Calculated properties

compound & symmetry & system & theory & remark & result \\
\hline
LaRu₂Si₂B & P4/mmm, tetragonal & - & PET-OMat-S (machine-learned potential) & - & mean atomic volume 15.7 Å³/atom \\
NaSe & R3m, rhombohedral & - & DFT (PBEsol) & - & mean atomic volume 25.3 Å³/atom \\
Mg₂SnGeO₆ & C2/m, monoclinic & - & SevenNet-l3i5 (machine-learned potential) & - & minimum optical phonon frequency ω_min at the Γ point (imaginary modes negative) 72.57 cm-1 \\
MgCdZn₂O₄ & P3m1, trigonal & - & r2SCAN meta-GGA & - & direction-averaged hole mass mh (harmonic mean) 0.752 mₑ \\
Nb2P3 & P-6m2 & - & MACE-MPA-0 (machine-learned potential) & - & elastic tensor component C44 70.25 GPa; Poisson's ratio νH in the Hill approximation 0.287; polycrystalline P-wave velocity 6.838 km/s; aggregate shear-wave velocity VS 3.739 km/s; Debye temperature derived from elastic moduli 488.6 K \\
Rb₄ClBr₃ & Pm3̄m, cubic & -1.2% uniaxial strain along [110] & DFT (PBEsol) & without LO-TO splitting & highest-frequency Γ mode without LO–TO splitting 98 cm-1 \\
Ga₄AlPSb₄ & R3m, rhombohedral & - & r²SCAN+SOC & - & mean atomic volume 27.2 Å³/atom \\
AgGeSeF & P4/nmm, tetragonal & - & N12 & - & direction-averaged hole mass mh (harmonic mean) 0.382 mₑ \\
Eu₂Pd₄AsP₃ & Amm2, orthorhombic & - & optB86b-vdW+U & - & density of electronic states g(E) within roughly 0.2 eV on either side of the Fermi level 0.389 states/eV per atom; DOS spin polarization near EF 3.66 %; maximum atom-resolved spin moment 6.693 μ_B \\
Ti₆Ga₂BC & C2/m, monoclinic & - & DFT-LDA & - & density of electronic states g(E) within roughly 0.4 eV on either side of the Fermi level 0.759 states/eV per atom \\
Cd₃SbBr₃ & Pm, monoclinic & - & HSE06 hybrid DFT & - & E_f -0.73 eV atom⁻¹ \\
V₂MoFe & F4̄3m, cubic & - & vdW-DF-cx & - & magnetic moment per atom 0.12 Bohr magnetons per atom \\
NaAgCdPbO4 & I-4 & - & r2SCAN meta-GGA & - & mean atomic volume 16.8 Å³/atom \\
Ca2CdCuGa6 & C222 & - & SCAN & doubtful: it includes the strain energy of another functional's geometry & E_f -0.43 eV atom⁻¹ \\
NiCuAl2 & P-6m2 & - & HSE06 hybrid DFT & - & calculated band gap 0.00 eV \\
ZrCo₂P₂ & P3̄m1, trigonal & at 3 GPa & r²SCAN+rVV10 & - & density of electronic states g(E) within roughly 0.2 eV on either side of the Fermi level 0.794 states/eV per atom \\
Li₃H₃I₂ClBr₃ & Cm, monoclinic & - & AM05 & - & calculated band gap 3.96 eV \\
Ag₆Ga & C2/m, monoclinic & - & r2SCAN meta-GGA & - & mean Ga-site bond distance (CN = 12) 2.880 Å \\
BePbGe₂P₄ & I4̄, tetragonal & on the lattice of BeCdGe2P4 & MS0 & - & density of electronic states g(E) within roughly 0.2 eV on either side of the Fermi level 0.444 states/eV per atom \\
In2Al5Sb7 & R3m & - & optB88-vdW & doubtful: it includes the strain energy of another functional's geometry & E_f -0.20 eV atom⁻¹ \\
SnGe & Pmna & - & HSEsol & - & calculated band gap 0.00 eV \\
MgB2GeN4 & I-42m & +1.2% uniaxial strain along [100] & r2SCAN meta-GGA & - & strain energy Es 1.003 meV/atom; σ (uniaxial, tension positive) 3.200 GPa \\
KAlS2 & C2/c & - & HSE06 hybrid DFT & - & calculated band gap 4.52 eV \\
TaV₄CN₄ & P3m1, trigonal & - & SevenNet-0 (machine-learned potential) & - & E_f -0.84 eV atom⁻¹ \\
PdGe2TeS4Se & P1 & - & HSE06+D3(BJ) & - & calculated band gap 0.86 eV \\
Hf2TiSe3Te3 & P3m1 & +4.5% uniaxial strain along [11-20] & rVV10 & without LO-TO splitting & highest-frequency Γ mode without LO–TO splitting 235 cm-1 \\
TaNb₂Mo₂Rh & I4mm, tetragonal & at 16 GPa & DFT (PBEsol) & - & density of electronic states g(E) within roughly 0.4 eV on either side of the Fermi level 0.657 states/eV per atom \\
SeAs₂O₆F₂ & P3̄, trigonal & - & HSE06+D3 & - & Γ-point frequency of the computational cell's topmost phonon branch 905.0 cm-1 \\
Li₂PbF₆ & P3̄1m, trigonal & - & optB88-vdW & - & calculated band gap 2.97 eV \\
AuInSb & R-3m & - & DFT (PBEsol) & - & mean atomic volume 24.5 Å³/atom \\
ScAgS₂ & P3m1, trigonal & - & SOGGA & - & electron band mass 0.86 mₑ \\
HfOsIrAl & F-43m & - & DFT (PBEsol) & - & minimum optical phonon frequency ω_min at the Γ point (imaginary modes negative) 174.5 cm-1 \\